Calculated properties

CaNiPt3O8 [#166], neutral Ca-on-Pt antisite defect (Ca_Pt), 26 atoms per supercell by r2SCAN+rVV10 → total spin magnetic moment of the cell 4 Bohr magnetons, maximum local spin moment 1.700 Bohr magnetons
Y4Au3Al [#25], neutral vacancy on the Y sublattice (V_Y) (next to 4 Al and 3 Au), supercell size: 32 atoms, reference: pure elements by HSE (remark: doubtful: it includes the strain energy of another functional's geometry) → formation enthalpy 2.62 eV
Pt3CuAl2 [P4/mmm] by r²SCAN → cell length a 2.848 Å, length of lattice vector c 10.36 Å, ρ 13.89 g/cm^3, nearest-neighbor distance averaged over all atoms 2.613 Å, minimum distance between any two atoms 2.572 Å
Hf2Co6B [Fm-3m], (111) surface, 4.3 Å film by GGA-PBEsol → surface energy γ 2.75 J/m2
BaPd5Ga2 [#71] by PET-OMat-S (machine-learned potential) → G_Hill 37.30 GPa, aggregate Young's modulus Y (VRH) 98.01 GPa, ν_H 0.314, longitudinal wave speed c_L in a polycrystal 3.959 km s⁻¹, aggregate shear-wave velocity V_S 2.062 km s⁻¹, Θ_D (elastic) 256.8 K
BaPt2In(10-10) surface [#194], film 12.0 angstroms in thickness by r²SCAN → near-Fermi-level density of states (DOS, window half-width ≈ 0.2 eV) 0.522 states/eV per atom
Sr4CaZn [#123] by GGA-PBEsol → near-Fermi-level density of states (DOS, window half-width ≈ 0.4 eV) 1.137 states/eV per atom, G_Hill 9.57 GPa, aggregate Young's modulus Y (VRH) 24.04 GPa, C11 34.14 GPa, C12 3.70 GPa, C13 12.74 GPa
xenotime-type ScAsO4, neutral H interstitial (H_i), 36 atoms per supercell by r²SCAN → total spin magnetic moment of the cell 1 Bohr magnetons, maximum local spin moment 0.248 Bohr magnetons
LaS2(100) surface [#62], film 4.0 angstroms in thickness by r2SCAN+D3(BJ)-ATM → surface energy γ 0.59 J/m2
Ba2UZnO6 [Fm-3m], V substituting for U, 1 in 4 by r²SCAN → theoretical maximum bandgap in the neighbourhood of the Fermi energy 1.813 eV, theoretical energy gap between occupied and unoccupied states 0.000 eV
LaNi4Cu [#187], Mn substitutional on Cu (Mn_Cu), substitution level 1/6 by r²SCAN → near-Fermi-level density of states (DOS, window half-width ≈ 0.4 eV) 0.763 states/eV per atom, electron spin polarization in an energy window around E_F -40.87 %, total spin magnetic moment of the cell 10.11 Bohr magnetons, maximum local spin moment 3.699 Bohr magnetons
Y3Ga2SnGe [#8] by r2SCAN+D3(BJ) → near-Fermi-level density of states (DOS, window half-width ≈ 0.4 eV) 0.524 states/eV per atom, mixing energy relative to Y3Ga2Ge2 and Y3Ga2Sn2 in the C2/m structure 6.140 meV per atom
W2O3I4 [#2], Se substitutional on I (Se_I) (site 3 of 3), substitution level 1/16 by AM05 → theoretical energy gap between occupied and unoccupied states 0.000 eV
TiTa5Nb2 [#139], neutral Ta-on-Nb antisite defect (Ta_Nb), supercell size: 32 atoms, reference: pure elements by GGA-PBEsol → formation enthalpy 0.01 eV
Hf5FeSb2 [#15], Mo substitutional on Fe (Mo_Fe), substitution level 1/4 by r2SCAN+rVV10 → near-Fermi-level density of states (DOS, window half-width ≈ 0.4 eV) 0.823 states/eV per atom
MgTaRh2 [#139] by r²SCAN → heat of formation -0.62 eV atom⁻¹
CaPtZnAl2 [I4mm], (100) surface, 12.4 Å film by r²SCAN → near-Fermi-level density of states (DOS, window half-width ≈ 0.2 eV) 0.535 states/eV per atom
Ag5Al [Cm], Si substituting for Al, 1 in 6 by HSE → near-Fermi-level density of states (DOS, window half-width ≈ 0.4 eV) 0.225 states/eV per atom
WV2IrO8 [Imm2] by r²SCAN (remark: doubtful) → V/N 10.5 Å³/atom
Ta3Ti2V2C7 [R-3m], Ge substituting for C (next to 3 Ta and 3 Ti), 4.76% Ge by optB88-vdW → near-Fermi-level density of states (DOS, window half-width ≈ 0.4 eV) 0.375 states/eV per atom
Ti4MoIr3(100) surface [#139], film 10.9 angstroms in thickness by GGA-PBEsol → surface energy γ 2.49 J/m2
CrIr3 [#221], Ru substitutional on Ir (Ru_Ir), substitution level 1/24 by r²SCAN (remark: doubtful) → near-Fermi-level density of states (DOS, window half-width ≈ 0.4 eV) 0.701 states/eV per atom, electron spin polarization in an energy window around E_F 30.69 %, total spin magnetic moment of the cell 10.99 Bohr magnetons, maximum local spin moment 2.417 Bohr magnetons
CaCuF5 [#2], Eu substitutional on Ca (Eu_Ca), substitution level 1/4 by HSE03 (remark: not the ground state) → total spin magnetic moment of the cell 13 Bohr magnetons, maximum local spin moment 5.922 Bohr magnetons
Pt3Pd5 [#166], neutral vacancy on the Pt sublattice (V_Pt), 32-atom simulation cell, Pt-rich chemical potentials by GGA-PBEsol → formation enthalpy 1.61 eV
YBiO2I2 [#99], nanosheet, 1L by HSEsol → theoretical band gap E_g 2.62 eV
K4Mg4As2BiSb [I4mm] by PET-OMat-S (machine-learned potential) → aggregate shear-wave velocity V_S 2.121 km s⁻¹, Θ_D (elastic) 223.6 K
Ti2PtAl3 [#65], neutral vacancy on the Al sublattice (V_Al) (next to 4 Al, 4 Pt and 4 Ti), 36 atoms per supercell by v2-sregTM → near-Fermi-level density of states (DOS, window half-width ≈ 0.4 eV) 0.657 states/eV per atom
ScHfN2 [P4/mmm] by r²SCAN → heat of formation -2.12 eV atom⁻¹
LiFePb2O6 [#146] by PBEsol+DMFT → largest screened d-shell local moment in the paramagnetic phase 1.270 Bohr magnetons, largest instantaneous d-electron local moment 1.841 Bohr magnetons, quasiparticle mass renormalisation 3.254
La2Ni4AgSi3 [P-4m2], neutral Si-on-Ni antisite (site 2 of 3), 30-atom cell, from the pure elements by SevenNet-l3i5 (machine-learned potential) → formation enthalpy 0.31 eV
Cu2AsCl(11-20) surface [#156], film 6.6 angstroms in thickness by r²SCAN → surface energy γ 0.07 J/m2
Ni3In(10-10) surface [#194], film 9.1 angstroms in thickness by HSE (remark: doubtful: it includes the strain energy of another functional's geometry) → surface energy γ 1.09 J/m2